{"compound": "TaMnRh₂", "space_group": "P4/mmm", "method": "PBEsol", "formation energy per atom [eV atom⁻¹]": -0.27}
{"compound": "Ir4Au5", "space_group": "I4/mmm", "method": "PET-OMat-S (machine-learned potential)", "formation energy per atom [eV atom⁻¹]": 0.31}
{"compound": "Fe₄Ir₂GaSn", "space_group": "P4̄m2", "method": "HSE06", "formation energy per atom [eV atom⁻¹]": -0.27}
{"compound": "HfFeIr2", "space_group": "P4/mmm", "method": "MACE-MPA-0 (machine-learned potential)", "formation energy per atom [eV atom⁻¹]": -0.57}
{"compound": "Sc3Pd2Al4", "space_group": "P-6", "method": "PET-OMAD-S (machine-learned potential)", "formation energy per atom [eV atom⁻¹]": -0.74}
{"compound": "Cr₃Al₄In₄", "space_group": "Cm", "method": "PET-OMat-S (machine-learned potential)", "remark": "not the ground state; doubtful: it relaxed to a cell whose proportions differ from the given one's by over 8%", "formation energy per atom [eV atom⁻¹]": 0.22}
{"compound": "V₂Ti₃Si₄", "space_group": "P2₁/c", "method": "PBEsol", "formation energy per atom [eV atom⁻¹]": -0.65}
{"compound": "C₁₄H₁₄PtO₁₆", "space_group": "P1̄", "method": "r²SCAN", "remark": "doubtful: it includes the strain energy of another functional's geometry", "formation energy per atom [eV atom⁻¹]": -0.74}
{"compound": "VPd5Te", "space_group": "P4/mmm", "method": "TM", "remark": "doubtful: it includes the strain energy of another functional's geometry", "formation energy per atom [eV atom⁻¹]": -0.22}
{"compound": "Ba3SrFe2Se9", "space_group": "P3m1", "method": "WC", "remark": "not the ground state; doubtful: it includes the strain energy of another functional's geometry", "formation energy per atom [eV atom⁻¹]": -1.11}
{"compound": "PtPd3Ge2Si2", "space_group": "P4mm", "method": "LDA", "remark": "doubtful: it includes the strain energy of another functional's geometry", "formation energy per atom [eV atom⁻¹]": -0.53}
{"compound": "RbYbSe₂", "space_group": "P6₃/mmc", "method": "PET-OMat-S (machine-learned potential)", "formation energy per atom [eV atom⁻¹]": -1.72}
{"compound": "NaCrSe₂", "space_group": "R3̄m", "method": "OFR2", "formation energy per atom [eV atom⁻¹]": -0.95}
{"compound": "KrF₃", "space_group": "P2₁/c", "method": "HSE06+D3(BJ)", "remark": "doubtful: it includes the strain energy of another functional's geometry", "formation energy per atom [eV atom⁻¹]": 0.13}
{"compound": "RbMoBr₆", "space_group": "R3̄m", "method": "MACE-MPA-0 (machine-learned potential)", "formation energy per atom [eV atom⁻¹]": -0.99}
{"compound": "Pu4CeCo3", "space_group": "I4/mcm", "method": "AM05", "remark": "doubtful: it includes the strain energy of another functional's geometry", "formation energy per atom [eV atom⁻¹]": -0.10}
{"compound": "Co₃Si", "space_group": "Pm3̄m", "system": "ferromagnetic order", "method": "optB86b-vdW", "formation energy per atom [eV atom⁻¹]": -0.28}
{"compound": "C2HgN2S2", "space_group": "C2/m", "method": "r²SCAN+D3(BJ)", "formation energy per atom [eV atom⁻¹]": 0.21, "experimental value": "formation enthalpy 48 kcal/mol (thiocyanate, single crystal)"}
{"compound": "ScSnN2", "space_group": "P4/mmm", "method": "TM", "formation energy per atom [eV atom⁻¹]": -0.73}
{"compound": "K₄AuI₂Cl", "space_group": "P1̄", "method": "HSE06", "formation energy per atom [eV atom⁻¹]": -1.38}
{"compound": "Na₂SnCl₄", "space_group": "Cmmm", "method": "PET-OMat-S (machine-learned potential)", "formation energy per atom [eV atom⁻¹]": -1.62}
{"compound": "TeO₂", "space_group": "P4̄2₁m", "method": "HSE06+D3(BJ)", "remark": "doubtful: it includes the strain energy of another functional's geometry", "formation energy per atom [eV atom⁻¹]": -1.04, "experimental value": "TeO2 (P41212): formation enthalpy -77.1 kcal/mol (298 K)"}
{"compound": "Ti₄RuPd", "space_group": "P4/mmm", "method": "HSE06", "remark": "doubtful: it includes the strain energy of another functional's geometry", "formation energy per atom [eV atom⁻¹]": -0.58}
{"compound": "As₃InS₆", "space_group": "Cmc2₁", "method": "PBEsol", "formation energy per atom [eV atom⁻¹]": -0.14}
{"compound": "SnI₂O₃S₂", "space_group": "P3₁21", "method": "TM", "remark": "doubtful: it includes the strain energy of another functional's geometry", "formation energy per atom [eV atom⁻¹]": -0.64}
{"compound": "Zr₃V₃Ir₂", "space_group": "Pmm2", "method": "HSE06", "formation energy per atom [eV atom⁻¹]": -0.36}
{"compound": "Ti₂N₂S", "space_group": "P3̄m1", "method": "HSE06", "formation energy per atom [eV atom⁻¹]": -1.51}
{"compound": "ordered Hf₀.₅Ti₀.₅Te₂", "space_group": "P2/m", "method": "HSE06+D3(BJ)", "remark": "doubtful: it includes the strain energy of another functional's geometry", "formation energy per atom [eV atom⁻¹]": -0.87}
{"compound": "Co₅Ge₃", "space_group": "Cmmm", "method": "SevenNet-l3i5 (machine-learned potential)", "formation energy per atom [eV atom⁻¹]": -0.17}
{"compound": "ZrTe2O6", "space_group": "P-3m1", "method": "SevenNet-l3i5+D3(BJ) (machine-learned potential)", "formation energy per atom [eV atom⁻¹]": -1.76}
{"compound": "Ti₂RuNi₂Ga₅", "space_group": "P4/mmm", "method": "PBEsol", "formation energy per atom [eV atom⁻¹]": -0.44}
{"compound": "WB₂", "space_group": "R3̄m", "method": "BEEF-vdW", "formation energy per atom [eV atom⁻¹]": -0.34}